Computed values

WC run on HfSiC2 (P3m1), (11-20) surface, 10.1 Å film finished: ionization energy = 3.8 eV
HSE06@PBE run on (010) m-HfO₂ surface, film thickness 10.4 Å finished: ionization energy = 4.9 eV
GGA-PBEsol run on KH (Fm-3m), (001) surface, 22.4 Å film finished: ionization energy = 3.8 eV
GGA-PBEsol run on InSb₂ScTe₆, In_Sb[0] (site 1 of 2) in a sheet, periodic cell with 20 atoms (remark: doubtful) finished: ionization energy = 5.0 eV
GGA-PBE run on cubic diamond (C), (111) slab, 12.3 Å thick hydrogen-passivated film finished: ionization energy = 3.6 eV
HSE run on BiPTa2O4S4 (Cm), sheet, 2 layers (remark: doubtful) finished: ionization energy = 6.5 eV
HSE run on Hf₃S₄Se₂, two-dimensional structure finished: ionization energy = 6.5 eV
HSE03 run on (112̄0) Al₂AsP surface (R3m, no. 160), film thickness 3.9 Å finished: ionization energy = 6.2 eV
r²SCAN run on CdHgS2 (Pmn21), (100) surface, 4.2 Å film finished: ionization energy = 6.1 eV
r2SCAN+D3(BJ) run on (100) GaO₆SbSr₂ surface (I4/m, no. 87), film thickness 11.0 Å finished: ionization energy = 6.2 eV
r²SCAN run on (100) HfO₄Zr surface (P2₁, no. 4), film thickness 10.1 Å finished: ionization energy = 7.4 eV
r²SCAN run on (112̄0) Al₂As₃In₃P₂ surface (R3m, no. 160), film thickness 8.3 Å finished: ionization energy = 5.5 eV
r²SCAN run on (112̄0) wurtzite MgO surface, film thickness 13.2 Å finished: ionization energy = 5.9 eV [measured: MgO (Fm-3m): ionisation energy 6.7 eV (MIES)]
HSE run on (110) AlAs surface, film thickness 4.0 Å finished: ionization energy = 6.2 eV [measured: AlAs (F-43m): ionisation energy 6 eV]
DFT-LDA run on NaNbCl6 (P21/c), sheet, 1 layer finished: ionization energy = 7.8 eV
PBE+D3 run on (100) BrHSr surface (P4/nmm, no. 129), film thickness 12.5 Å finished: ionization energy = 5.4 eV
GGA-PBE run on ScIn2Al3N6 (P31m), (10-10) surface, 14.8 Å film finished: ionization energy = 5.4 eV
HSE06@PBE run on SSb₂Te₂ (R3m, no. 160), two-dimensional structure, 1 ML (remark: doubtful) finished: ionization energy = 5.8 eV
DFT-LDA run on GeSe, sheet finished: ionization energy = 4.4 eV
rev-vdW-DF2 run on monoclinic AsGe, two-dimensional structure, 2-layer finished: ionization energy = 5.0 eV
GGA-PBEsol run on Bi2Te2Se, sheet finished: ionization energy = 5.4 eV
DFT-LDA run on (100) ferroelectric orthorhombic O₂Zr surface, film thickness 5.3 Å finished: ionization energy = 7.8 eV
GGA-PBE run on Ga3Al2As5 (Imm2), (100) surface, 4.1 Å film finished: ionization energy = 5.4 eV
r²SCAN run on SnTe (R3̄m, no. 166), two-dimensional structure, 3-layer finished: ionization energy = 4.2 eV